{"formula": "supported Mo_3 on the bare CoSi2(111) surface terminated by the Si-Co-Si trilayer", "case": "minimum-energy configuration found, non-reacted with the surface", "xc": "r²SCAN+rVV10", "remark": "this method missed its lab check; a much lower form may have been missed; rests on an intact structure that is metastable against reacting with the surface", "island binding energy per atom with respect to well-separated adatoms (> 0 if bound) [eV]": -1.31, "E_(N−1) + E_1 − E_N (adsorbed clusters and isolated adatom) [eV]": -1.74, "E/atom above the bulk metal [eV]": 1.29, "binding energy per atom relative to free atoms (positive = bound) [eV]": 4.69}
{"formula": "adsorbed titanium cluster of 6 atoms on clean α-Al2O3(0001)", "case": "minimum-energy configuration found, non-reacted with the surface", "xc": "rev-vdW-DF2", "remark": "the same calculation in r2SCAN+rVV10 missed its lab check", "island binding energy per atom with respect to well-separated adatoms (> 0 if bound) [eV]": 0.96, "E_(N−1) + E_1 − E_N (adsorbed clusters and isolated adatom) [eV]": 1.51, "E/atom above the bulk metal [eV]": 0.94, "binding energy per atom relative to free atoms (positive = bound) [eV]": 4.45, "energy cost of dividing into two surface-bound clusters with 4 and 2 atoms [eV]": 1.55, "energy cost of dividing into two surface-bound clusters with 3 and 3 atoms [eV]": 1.50}
{"formula": "Cu_2 on clean AlN(10-10)", "case": "minimum-energy configuration found, non-reacted with the surface", "xc": "r²SCAN+rVV10", "remark": "this method missed its lab check; the flat form isn't level", "island binding energy per atom with respect to well-separated adatoms (> 0 if bound) [eV]": 0.41, "E_(N−1) + E_1 − E_N (adsorbed clusters and isolated adatom) [eV]": 0.82, "E/atom above the bulk metal [eV]": 1.23, "binding energy per atom relative to free atoms (positive = bound) [eV]": 2.90}
{"formula": "2-atom Ta cluster on Ru(0001), with a full layer of H in fcc hollows", "case": "lowest-energy structure found, surface reactions included", "xc": "RPBE", "remark": "the same calculation in r2SCAN+rVV10 missed its lab check; it reacts with the surface, and a lower structure may well be missing", "island binding energy per atom with respect to well-separated adatoms (> 0 if bound) [eV]": 0.73, "E/atom above the bulk metal [eV]": 0.93, "binding energy per atom relative to free atoms (positive = bound) [eV]": 6.54}
{"formula": "cluster of 2 Co atoms on Al(111)", "case": "minimum-energy configuration found, non-reacted with the surface", "xc": "r²SCAN+rVV10", "remark": "this method missed its lab check", "island binding energy per atom with respect to well-separated adatoms (> 0 if bound) [eV]": 0.32, "E_(N−1) + E_1 − E_N (adsorbed clusters and isolated adatom) [eV]": 0.65, "binding energy per atom relative to free atoms (positive = bound) [eV]": 3.49}
{"formula": "Ta_2 on clean InP(110)", "case": "lowest-energy structure found, surface reactions included", "xc": "r²SCAN+rVV10", "remark": "this method missed its lab check; an atom lies within the surface; it reacts with the surface, and a lower structure may well be missing", "island binding energy per atom with respect to well-separated adatoms (> 0 if bound) [eV]": 0.75, "E/atom above the bulk metal [eV]": 1.61, "binding energy per atom relative to free atoms (positive = bound) [eV]": 6.69}
{"formula": "Ru_5 on 2D hexagonal BN (monolayer)", "case": "minimum-energy configuration found, non-reacted with the surface", "xc": "r²SCAN+rVV10", "remark": "this method missed its lab check", "island binding energy per atom with respect to well-separated adatoms (> 0 if bound) [eV]": 2.43, "E_(N−1) + E_1 − E_N (adsorbed clusters and isolated adatom) [eV]": 3.80, "E/atom above the bulk metal [eV]": 3.35, "binding energy per atom relative to free atoms (positive = bound) [eV]": 3.32, "energy cost of dividing into two surface-bound clusters with 3 and 2 atoms [eV]": 4.71}
{"formula": "a 5-atom Ni cluster on bare cubic TaN(100), distorted", "case": "lowest form found, unreacted with the surface", "xc": "r²SCAN+rVV10", "remark": "this method missed its lab check; the slab's magnetism may be an artefact; a soft, vacancy-free slab, unlike the real crystal", "island binding energy per atom with respect to well-separated adatoms (> 0 if bound) [eV]": 0.69, "E_(N−1) + E_1 − E_N (adsorbed clusters and isolated adatom) [eV]": 0.95, "E/atom above the bulk metal [eV]": 0.99, "binding energy per atom relative to free atoms (positive = bound) [eV]": 3.85, "energy cost of dividing into two surface-bound clusters with 3 and 2 atoms [eV]": 0.70}